First-principles data

Au2IrTi2 (Cmmm), 197Au Mössbauer parameters by r2SCAN meta-GGA → QS(Au) -0.68 mm/s, electric field gradient (EFG) V_zz at gold nuclei -6.19 ×10²¹ V/m², EFG asymmetry parameter η at the Au site 0.50